| crystal | case | functional | remark | XPS binding energy of O 1s with respect to the Fermi level, calibrated to a single experimental line [eV] |
|---|---|---|---|---|
| TiN(001)/a-ZrO2/TiN(001) stack | O atom (bonded to 3 Zr at 2.06 to 2.11 Å; 4.2 Å into the amorphous ZrO2 from the electrode's outer plane) in a stack | r²SCAN ΔSCF | atoms' shifts narrowly missed their lab check; one small model of the interface; the stack has a lower, rebuilt form; the oxide's binding energies are probably too high | 531.17 |